Computed values

crystal, system, functional, remark, activation barrier (from the adsorbed state) [eV], transition-state energy (relative to the separated reactants) [eV], reverse barrier (from the adsorbed products) [eV], "overall barrier (largest rise from any state to a later one, desorption included) [eV]"
hydroxylated α-cristobalite SiO₂(101) with 4.9 single silanols per nm², "reaction O-H* + SiMe2(NMe2)2 → O-SiMe(NMe2)2* + CH4 (first ligand exchange), 1.63 nm² supercell", RPBE//r2SCAN+rVV10, r2SCAN+rVV10 missed its lab check on barriers, 2.13, 2.18, 2.93, 2.18